DFT results

Compound & Space group & Method & Remark & Highest optical phonon frequency at Γ [cm-1] \\
\hline
Mg6SnO8 & Fm-3m & PET-OMAD-S (machine-learned potential) & without LO-TO splitting & 592 \\